compound & space group & case & functional & result \\
\hline
ScNb(PO$_4$)$_2$(SO$_4$) & Cc & - & r2SCANh & average volume per atom 14 Å3/atom \\
BaAu$_2$Bi$_2$ & P2$_1$/m & (100) slab & r2SCAN & surface energy 0.5 J m⁻² \\